DFT results

With r2SCAN, we obtain for an O atom (bonded to 1 In, 1 Ga and 1 Zn; 2.69 Å from the defect) at interstitial H (charge -1; as H on metal; nearest metals Ga at 1.6 Å, Zn at 1.8 Å, Zn at 2.5 Å, Ga at 2.6 Å and Zn at 2.7 Å) in melt-quenched amorphous InGaZnO4 (quench rate 3 K/ps) (remark: not checked against measurements; a learned potential made the glass; usually not the lowest form at this charge; without the cell's charged background, about 0.2 eV higher per unit of positive charge; with the core hole its sign may differ) a ΔEB(O 1s, initial state) with respect to the pristine-film O average of -0.67 eV and an initial-state O 1s core-level shift (CLS) from the same atom's binding energy in the pristine structure of -0.09 eV.